Crystal; Space group; Case; Method; Remark; Result
the gas-phase dissociation HfEt(NMe2)3 → HfEt(NMe2)2 + NMe2; -; -; ωB97M-V//ωB97X-D3(BJ); not checked against measurements; bond dissociation energy (BDE) at 0 K 4.28 eV
polar orthorhombic (Pca21) HfO2 with Mn on 9.38% of the cation sites and compensating vacancies on 4.69% of the O sites; -; stress-free, one quasi-random Hf29Mn3O61 cell, single domain, axis 1 the long one and 3 along the polarization as counted from fluorite; HSE; "not checked against measurements; the polar phase is strongly distorted"; "C11 296 GPa; C22 386 GPa; C33 395 GPa; C23 121 GPa; C13 80 GPa; C12 108 GPa"
anatase titanium dioxide; I41/amd; complex of yttrium on the titanium site and a hydrogen interstitial, charge 0, atom: Y with 6 O at 2.11 to 2.29 Å, part of the defect; HSE06 ΔSCF on r2SCAN geometries; such values missed their lab check, which had only other elements; Y 3d BE shift referenced to the yttrium-on-titanium defect with charge -1 0.39 eV
adsorbate-free Ru(0001); -; Cl atom (bonded to 3 Ru of the surface) of reacted AlCl3 (split into AlCl2 (on Ru) and Cl (on Ru)), surface coverage 0.99 nm⁻²; PBEsol ΔSCF on r2SCAN+rVV10 geometries; "its lab check passed, but had no case like this; other products may be lower"; Fermi-referenced Cl 2p3/2 XPS binding energy calibrated to a single measured peak 198.93 eV
Mn on the Ru site at the Σ3 (112)[1-10] symmetric tilt grain boundary of CsCl-type RuAl; -; number of solute atoms per unit GB area = 4.59 nm⁻²; LDA; the solute changed the boundary's structure; local magnetic moment on the Mn solute 2.86 μB
a-InGaZnO4 obtained at a quenching rate of 270 K ps⁻¹; -; "O atom (bonded to 1 In, 1 Ga and 1 Zn; 2.82 Å from the defect) at an O vacancy (charge 0; the missing O was bonded to 2 In and 1 Zn; nearest metals Zn at 1.7 Å, In at 1.9 Å, In at 2.4 Å, Zn at 2.9 Å and Zn at 3.1 Å)"; LAK on r2SCAN geometries; "such values missed their lab check; a learned potential made the glass"; nuclear quadrupole coupling constant C_Q of ¹⁷O 4.89 MHz
amorphous SiO2 with a methylated surface, used as a model of SiOCH, having 2.8 Si-CH3 and 1.4 OH per square nanometer; -; "reaction Ru(tmm)(CO)3 → Ru(tmm)(CO)2* + CO (Ru(tmm)(CO)3 = tricarbonyl(trimethylenemethane)ruthenium) at a full inhibitor layer of acetic acid (bound by AcOH + OH* → C2H3O2* + H2O; 0.7 per nm²), 1.45 nm² supercell, gas pressure 10 Pa"; transition-state theory on HSE06-D3(BJ)//r2SCAN+rVV10; "not checked against measurements; an unconfirmed saddle; one patch of a glass that a learned potential made; the slab may have a lower form; with estimated vibrations"; "common logarithm of the net per-site reaction rate in s⁻¹ at 150 °C, competition from other reactions ignored -15.5; common logarithm of the net per-site reaction rate in s⁻¹ at 250 °C, competition from other reactions ignored -12.7; common logarithm of the net per-site reaction rate in s⁻¹ at 350 °C, competition from other reactions ignored -10.7"
Co_3 cluster on 1L-WS2; -; lowest-lying isomer found, unreacted with the support; r2SCAN+rVV10; "this method missed its lab check; rests on an intact structure that is metastable against reacting with the surface; the reference is hcp Co, though this method puts fcc lower"; formation energy per metal atom (reference: bulk metal) 2.33 eV